First-principles data

Calculations on Ga5P2As2Sb [R3m] (-2.4% biaxial strain in the (10-10) plane, other dimensions held) with GFN1-xTB (tight binding) yield an energy relative to the unstrained structure of 13.37 meV/atom and an average in-plane stress (σ_xx + σ_yy)/2 (tensile > 0) of -3.925 GPa.
Calculations on WMoRu2Co4 [Amm2] with PET-OMat-S (machine-learned potential) (remark: without LO-TO splitting) yield a highest phonon wavenumber at q = 0 (without LO–TO splitting) of 267 cm^-1.
Calculations on Sc3Al2N5 [I4/mmm] with PET-OMAD-S (machine-learned potential) yield a frequency of the lowest Γ-point optical mode (negative values denote imaginary frequencies) of 142.8 cm^-1.
Calculations on an ultrathin sheet of molybdenum ditelluride (uniaxially strained in-plane by +1.6%, normal to a shortest lattice vector) with PBEsol yield a mean NN distance of 2.706 Å, a thickness t measured between outermost atomic centres of 3.594 Å, a min. Mo–1NN distance of 2.706 Å, a distance from molybdenum to the furthest atom in its first coordination sphere of 2.717 Å and a transverse in-plane strain ε_trans of -0.316 %.
Calculations on Bi2GaTl [P4/mmm, no. 123] (pressure: 6 GPa) with PBE (remark: doubtful) yield an average DOS within approximately ±0.2 eV of the Fermi level of 0.402 states/eV per atom.
With PBE, we obtain for osbornite (titanium nitride) (+3% uniaxial deformation along [001]) an average DOS within approximately ±0.2 eV of the Fermi level of 0.442 states/eV per atom, a Fermi-surface average of v_F of 6.743 10⁵ m/s, an energy relative to the unstrained structure of 13.21 meV/atom and a stress along the uniaxial loading direction (positive for tension) of 13.80 GPa.
With vdW-DF-C09, we obtain for CdZnSe2 [R-3m] (remark: doubtful) an average DOS within approximately ±0.2 eV of the Fermi level of 0.199 states/eV per atom.
With r²SCAN+rVV10, we obtain for O4Sn3Zn [I4mm, no. 107] (remark: without LO-TO splitting) a highest phonon wavenumber at q = 0 (without LO–TO splitting) of 588 cm^-1.
With optB88-vdW, we obtain for AlB5Sb6 [Amm2, no. 38] (remark: doubtful: it relaxed to a cell whose proportions differ from the given one's by over 8%) a cell volume per atom of 25.8 Å³/atom.
Calculations on CuIn2Ni3 [P-6m2, no. 187] with PBEsol yield a cell volume per atom of 13.7 Å³/atom.
With PBEsol, we obtain for indium antimonide [Cmcm, no. 63] an average DOS within approximately ±0.4 eV of the Fermi level of 0.380 states/eV per atom and a total-energy difference E − E_P4/mmm of -95.77 meV/atom.
Calculations on SSe2TeZn4 [P3m1, no. 156] ((0001)-plane biaxial strain: +0.8%) with revPBE yield an electron effective mass of 0.12 m₀.
Calculations on AuMn2FeO4 [Pmmm] with PBE yield a magnetization M of 1.34 μ_B/atom.
With r²SCAN, we obtain for BiLi2NbO6 [R3, no. 146] a theoretical lowest direct bandgap of 1.892 eV.
Calculations on monoclinic ZrO2 [P21/c] (-1.5% biaxial strain in the (001) plane) with vdW-DF-cx yield an electron effective mass of 1.40 m₀.
Calculations on tungsten triselenide [P-42_1m, no. 113] with PBE+D3(BJ) yield a formation energy from the elements of 0.13 eV per atom.
With PBEsol, we obtain for Co6Cu [R-3m, no. 166] ((0001)-plane biaxial strain: +2%) an average DOS within approximately ±0.2 eV of the Fermi level of 0.992 states/eV per atom, an electron spin polarization in an energy window around E_F of -68.00 %, a largest on-site spin moment of 1.686 μ_B, an energy relative to the unstrained structure of 12.54 meV/atom and an average in-plane stress (σ_xx + σ_yy)/2 (tensile > 0) of 8.853 GPa.
With PBEsol, we obtain for Al2InN6Sc3 [P3m1, no. 156] (pressure: 4 GPa) a cell volume per atom of 10.3 Å³/atom.
With LDA, we obtain for CGe2O6 [C222, no. 21] (same cell size and shape as Si2CO6) a theoretical band gap E_g of 4.50 eV.
Calculations on AsGaInN [R3m, no. 160] with SCAN yield an average DOS within approximately ±0.2 eV of the Fermi level of 0.273 states/eV per atom.
Calculations on RuSi2 [Fm-3m] with PBE+SOC yield an average DOS within approximately ±0.2 eV of the Fermi level of 0.732 states/eV per atom and a Fermi-surface average of v_F of 5.626 10⁵ m/s.
With PET-MAD-S 1.6 (machine-learned potential), we obtain for HfNbSi2C4 [P3m1] (-1.5% uniaxial strain along [0001]) a cell volume per atom of 12.7 Å³/atom.
With LDA, we obtain for ordered Sc0.5In0.5N [R-3m, no. 166] a cell volume per atom of 11.5 Å³/atom.
Calculations on MoSiV [P-62m, no. 189] (pressure: 3 GPa) with PBEsol yield a cell volume per atom of 13.7 Å³/atom.